Calculations on rock-salt silicon carbide [Fm-3m, No. 225] with non-SCC DFTB (tight binding) yield an energy difference ΔE with respect to the R3m phase of 896.5 meV per atom.